First-principles data

Within HSE06 ΔSCF on r2SCAN geometries, the nearest metal to an H on metal at an O vacancy holding two H (charge +2) in amorphous InGaZnO4 cooled from the melt at 270 K/ps (remark: not checked against measurements; a learned potential made the glass; without the cell's charged background, about 0.2 eV higher per unit of positive charge; some sites include a lasting rearrangement of the glass) is found to have a mean shift in Ga 2p core-electron binding energy (ΔCEBE) across 5 sites where the atom is gallium, measured from that element's average in the defect-free film of 0.42 eV, a Ga 2p XPS binding-energy shift from the element's average in the defect-free film (lowest of 5 sites occupied by Ga) of 0.19 eV and a XPS binding-energy shift of Ga 2p from the gallium average in the defect-free film (highest value among 5 sites where the probed atom is Ga) of 0.63 eV.